First-principles data

Crystal	Case	Method	Remark	Result
non-crystalline Ga2O3	Ga atom (bonded to 6 O; 2.85 Å from the defect) at interstitial H (charge -1; as H on metal; nearest metals Ga at 1.6 Å, Ga at 1.8 Å, Ga at 2.8 Å, Ga at 2.8 Å and Ga at 3.0 Å)	LAK on r²SCAN geometries	such values missed their lab check; a learned potential made the glass; usually not the lowest form at this charge; includes a lasting rearrangement of the glass	quadrupole coupling C_Q of ⁷¹Ga 14.2 MHz
gallium zinc oxide (amorphous, 1 Ga per 1 Zn)	Ga atom (bonded to 4 O at 1.81 to 1.93 Å), defect-free, quenched sample 8	r²SCAN	such values missed their lab check; a learned potential made the glass; the sign means little, as η is near 1	quadrupole coupling C_Q of ⁷¹Ga 12.6 MHz; field-gradient asymmetry η 0.94
indium gallium oxide (amorphous, 1 In per 5 Ga)	Ga atom (bonded to 5 O; 2.33 Å from the defect) at an O vacancy (charge 0; the missing O was bonded to 4 Ga; nearest metals Ga at 1.5 Å, Ga at 2.0 Å, Ga at 2.3 Å, Ga at 2.4 Å and Ga at 3.3 Å)	HSE06 on r²SCAN geometries	such values missed their lab check; a learned potential made the glass	quadrupole coupling C_Q of ⁷¹Ga -15.0 MHz
amorphous mixed oxide of indium, gallium and zinc in the atomic proportions 1:4:1	Ga atom (bonded to 4 O; to 5 O without the defect; 2.36 Å from the defect) at an O vacancy (charge +2; the missing O was bonded to 2 Ga and 1 Zn; nearest metals Ga at 2.1 Å, Ga at 2.4 Å, Ga at 2.8 Å, Ga at 3.0 Å and Zn at 3.2 Å)	HSE06 on r²SCAN geometries	such values missed their lab check; a learned potential made the glass	quadrupole coupling C_Q of ⁷¹Ga 22.4 MHz
indium gallium oxide (amorphous, 1 In per 2 Ga)	Ga atom (bonded to 4 O; 3.04 Å from the defect) at an O vacancy holding two H (charge +2; as one H on metal and a hydroxyl; the missing O was bonded to 1 In and 2 Ga; nearest metals Ga at 1.9 Å, In at 2.2 Å, Ga at 2.5 Å, Ga at 2.8 Å and Ga at 3.6 Å)	LAK on r²SCAN geometries	such values missed their lab check; a learned potential made the glass	quadrupole coupling C_Q of ⁷¹Ga -16.2 MHz
amorphous Ga-Zn oxide (Ga:Zn = 2:1)	Ga atom (bonded to 4 O; 3.22 Å from the defect) at an O vacancy holding two H (charge 0; as two H on metals; the missing O was bonded to 3 Ga; nearest metals Ga at 1.8 Å, Ga at 2.1 Å, Ga at 2.2 Å, Zn at 3.4 Å and Ga at 3.5 Å)	HSE06 on r²SCAN geometries	such values missed their lab check; a learned potential made the glass	quadrupole coupling C_Q of ⁷¹Ga -12.9 MHz
amorphous mixed oxide of indium, gallium and zinc in the atomic proportions 2:3:1	Ga atom (bonded to 4 O; 2.63 Å from the defect) at interstitial H (charge +1; as a hydroxyl; nearest metals Ga at 2.6 Å, In at 2.7 Å, In at 2.7 Å, Zn at 3.2 Å and Ga at 3.2 Å)	LAK on r²SCAN geometries	such values missed their lab check; a learned potential made the glass; includes a lasting rearrangement of the glass	quadrupole coupling C_Q of ⁷¹Ga 15.8 MHz
amorphous In-Ga-Zn oxide (In:Ga:Zn = 1:2:1)	Ga atom (neighbours O at 1.82, 1.88 and 1.94 Å; H at 1.60 Å; nearest metal Zn at 3.15 Å; 1.6 Å from the defect) at an O vacancy holding one H (charge +1; as H on metal; the missing O was bonded to 1 In, 1 Ga and 1 Zn; nearest metals Ga at 1.8 Å, Zn at 2.3 Å, In at 2.6 Å, Ga at 3.2 Å and Zn at 3.3 Å)	LAK on r²SCAN geometries	such values missed their lab check; a learned potential made the glass	quadrupole coupling C_Q of ⁷¹Ga -17.6 MHz; field-gradient asymmetry η 0.66
gallium zinc oxide (amorphous, 5 Ga per 1 Zn)	Ga atom (bonded to 3 O and 1 H; to 4 O without the defect; 1.73 Å from the defect) at an O vacancy holding one H (charge +1; as H on metal; the missing O was bonded to 3 Ga; nearest metals Ga at 1.6 Å, Ga at 1.9 Å, Ga at 3.0 Å, Ga at 3.2 Å and Ga at 3.6 Å)	HSE06 on r²SCAN geometries	such values missed their lab check; a learned potential made the glass; includes a lasting rearrangement of the glass	quadrupole coupling C_Q of ⁷¹Ga -33.8 MHz
low-density a-InGaZnO4 (ρ = 5.24 g/cm³)	Ga atom (bonded to 4 O; 3.33 Å from the defect) at an O vacancy holding one H (charge -1; as H on metal; the missing O was bonded to 2 In and 1 Zn; nearest metals In at 1.5 Å, In at 1.8 Å, Zn at 2.1 Å, Ga at 3.3 Å and Zn at 3.5 Å)	r²SCAN	such values missed their lab check; a learned potential made the glass; it may ionize in a larger cell; metals trap two of the electrons, and in HSE06 such forms are almost never as stable as charge +1	quadrupole coupling C_Q of ⁷¹Ga 25.7 MHz; field-gradient asymmetry η 0.32
amorphous mixed oxide of indium, gallium and zinc in the atomic proportions 3:2:1	Ga atom (bonded to 5 O; 3.13 Å from the defect) at an O vacancy holding one H (charge +1; as H on metal; the missing O was bonded to 1 In, 1 Ga and 1 Zn; nearest metals Ga at 1.8 Å, Zn at 1.9 Å, In at 2.3 Å, Ga at 3.2 Å and Ga at 3.5 Å)	r²SCAN	such values missed their lab check; a learned potential made the glass	quadrupole coupling C_Q of ⁷¹Ga -23.2 MHz; field-gradient asymmetry η 0.73